First-principles data

With GGA-PBE, we obtain for VRuS4 [P21/c] (at 5 GPa) an average DOS within approximately ±0.4 eV of the Fermi level of 0.266 states/eV per atom, a spin polarization near the Fermi level of 8.56 % and a largest on-site spin moment of 2.256 Bohr magnetons.